PBEsol run on tetragonal silver lanthanum tungstate [I-4, No. 82], uniaxial strain ∥ [110]: +0.5% finished: average volume per atom = 13.7 Å3/atom
vdW-DF-cx run on orthorhombic Ru3Pt [Imm2, No. 44] finished: density of states within about 0.2 eV of the Fermi energy = 1.092 states/eV per atom, mean magnitude of the group velocity on the Fermi surface = 3.851 10⁵ m/s
HISS run on Mn3FeCo2Ni6 [Pmm2], -2% biaxial strain in the (001) plane finished: computed bandgap = 0.00 eV
r2SCAN run on orthorhombic GeSi6C [Amm2, No. 38] finished: lattice constant a = 3.667 Å, b-axis lattice constant = 7.397 Å, c-axis lattice parameter = 10.43 Å, mass per unit volume = 2.972 g/cc, average nearest-neighbor distance ⟨d_NN⟩ = 2.147 Å
r2SCAN+rVV10 run on rhombohedral BaIn2O4 [R-3m, No. 166] (remark: doubtful) finished: direction-averaged hole mass m_h (harmonic mean) = 2.643 m0
EAM (force field) run on NiCuAl [Imma] finished: lowest optical phonon frequency at Γ (imaginary shown as negative) = 34.81 cm^-1
SevenNet-0 (machine-learned potential) run on cubic Co7Au [Fm-3m, No. 225] (remark: doubtful: the cell is unstable against strain in DFT) finished: G_H = 56.65 GPa, Young's modulus (Voigt–Reuss–Hill average) = 154.2 GPa, second-order elastic constant C11 = 228.9 GPa, second-order elastic constant C12 = 162.3 GPa, second-order elastic constant C44 = 80.93 GPa, Voigt-Reuss-Hill Poisson ratio ν_VRH = 0.361
PET-MAD-S 1.6 (machine-learned potential) run on tetragonal Ti4Pt5Pd [P4/mmm, No. 123] finished: lowest optical phonon frequency at Γ (imaginary shown as negative) = 39.63 cm^-1